Simulation summary

DFT-r2SCAN run on Ga1 Y3 Zn2 in P4/mmm, no. 123 finished: Im ε_inter at ħω = 3 eV = 15, Im ε_inter at ħω = 5 eV = 5.1
DFT-r2SCAN run on Cu5 Pd4 Pt1 in P4/mmm, no. 123 finished: Im ε_inter at ħω = 3 eV = 9.9, Im ε_inter at ħω = 5 eV = 5.3
DFT-r2SCAN run on Ba2Pt4SnSb3 in P-4m2 finished: Im ε_inter at ħω = 3 eV = 7.3, Im ε_inter at ħω = 5 eV = 7.6
DFT-r2SCAN run on Cu2 In3 Y3 in P-62m, no. 189 finished: Im ε_inter at ħω = 3 eV = 13, Im ε_inter at ħω = 5 eV = 5.2
DFT-r2SCAN run on B2 Ru2 Si1 in I4/mmm, no. 139 finished: Im ε_inter at ħω = 3 eV = 17, Im ε_inter at ħω = 5 eV = 14
DFT-r2SCAN run on Al3 Ca3 Cu1 Sn2 in P-62m, no. 189 finished: Im ε_inter at ħω = 3 eV = 14, Im ε_inter at ħω = 5 eV = 5.4
DFT-r2SCAN run on C1 N3 Sn4 Zr8 in P-3m1, no. 164 finished: Im ε_inter at ħω = 0.5 eV = 61, Im ε_inter at ħω = 0.75 eV = 36, Im ε_inter at ħω = 1 eV = 30, Im ε_inter at ħω = 1.25 eV = 21, Im ε_inter at ħω = 1.5 eV = 16, Im ε_inter at ħω = 2 eV = 17
DFT-r2SCAN run on Ag5 Au1 La6 in Cmmm, no. 65 finished: Im ε_inter at ħω = 0.5 eV = 36, Im ε_inter at ħω = 0.75 eV = 28, Im ε_inter at ħω = 1 eV = 22, Im ε_inter at ħω = 1.25 eV = 18, Im ε_inter at ħω = 1.5 eV = 15, Im ε_inter at ħω = 2 eV = 13
DFT-r2SCAN run on Ga2 Ir1 Ru1 in P4/mmm, no. 123 finished: Im ε_inter at ħω = 0.5 eV = 31, Im ε_inter at ħω = 0.75 eV = 19, Im ε_inter at ħω = 1 eV = 9.9, Im ε_inter at ħω = 1.25 eV = 7.6, Im ε_inter at ħω = 1.5 eV = 8.1, Im ε_inter at ħω = 2 eV = 10
DFT-r2SCAN run on ZrNi5 in P6/mmm finished: Im ε_inter at ħω = 0.5 eV = 98, Im ε_inter at ħω = 0.75 eV = 76, Im ε_inter at ħω = 1 eV = 49, Im ε_inter at ħω = 1.25 eV = 48, Im ε_inter at ħω = 1.5 eV = 35, Im ε_inter at ħω = 2 eV = 23
DFT-r2SCAN run on Mg1 S8 Y6 in Fm-3m, no. 225 finished: Im ε_inter at ħω = 0.5 eV = 1.4, Im ε_inter at ħω = 0.75 eV = 0.66, Im ε_inter at ħω = 1 eV = 0.37, Im ε_inter at ħω = 1.25 eV = 0.48, Im ε_inter at ħω = 1.5 eV = 2.2, Im ε_inter at ħω = 2 eV = 1.7
DFT-r2SCAN run on Nb1 Ti1 Zn2 in P4/mmm, no. 123 finished: Im ε_inter at ħω = 3 eV = 18, Im ε_inter at ħω = 5 eV = 5.0